{"formula": "gaseous SeH(hmds)", "case": "hmds: bis(trimethylsilyl)amido", "xc": "PBE0-D3(BJ)", "dipole moment [D]": 0.70, "HOMO energy [eV]": -6.62, "calculated HOMO-LUMO gap [eV]": 6.05, "zero-point energy [kJ/mol]": 621.3, "standard entropy at 298 K [J/(mol K)]": 562, "harmonic wavenumber of the strongest infrared band [cm-1]": 992}